Calculated properties

Q: What does harmonic transition-state theory on optB88-vdW//rev-vdW-DF2 give for SiHOC(CH3)(CHC(CH3)(O))* → acac* + SiH* on Ru(10-11) (acac: acetylacetonate) (remark: the same calculation in rev-vdW-DF2 missed its lab check on barriers)?
A: The log10 of the forward rate constant in s⁻¹ (200 °C) is 7.2, the log10 of the forward rate constant in s⁻¹ (300 °C) is 8.1 and the log10 of the forward rate constant in s⁻¹ (400 °C) is 8.8.

Task: estimate the harmonic transition-state theory on optB88-vdW//rev-vdW-DF2 result for SiH2Br2* → SiH2Br* + Br* on Mo(111) (remark: the same calculation in rev-vdW-DF2 missed its lab check on barriers; it probably has a faster way to split; the saddle is mainly another motion than the bond's breaking; further bonds break past the saddle).
Answer: log10 of the forward rate constant in s⁻¹ (200 °C) 12.5, log10 of the forward rate constant in s⁻¹ (300 °C) 12.5, log10 of the forward rate constant in s⁻¹ (400 °C) 12.6, log10 of the backward rate constant in s⁻¹ (300 °C, per site at unit coverages) -12.4 and log10 of the reaction probability per collision from the gas (300 °C) 0.0

Q: What does harmonic transition-state theory on rev-vdW-DF2 give for the reaction Rh(C2H4)(Cp)* → Rh(C2H4)* + (Cp)* on Rh(100) (remark: this method missed its lab check on barriers; a bond is so stretched that an adsorbate may be little more than its pieces; a pose with a barely broken bond is lower; the barrier may be far too high, as the path may not begin at the reactant's lowest pose)?
A: The log10 of the forward rate constant in s⁻¹ (200 °C) is 4.8, the log10 of the forward rate constant in s⁻¹ (300 °C) is 6.4 and the log10 of the forward rate constant in s⁻¹ (400 °C) is 7.4.

Q: What does harmonic transition-state theory on rev-vdW-DF2 give for the reaction Ir(Cp)* + O* → Ir(cyclo[CCHCHCHCH])* + OH* on Ir(100) (remark: this method missed its lab check on barriers)?
A: The log10 of the forward rate constant in s⁻¹ (200 °C, per site at unit coverages) is -1.7, the log10 of the forward rate constant in s⁻¹ (300 °C, per site at unit coverages) is 0.7 and the log10 of the forward rate constant in s⁻¹ (400 °C, per site at unit coverages) is 2.4.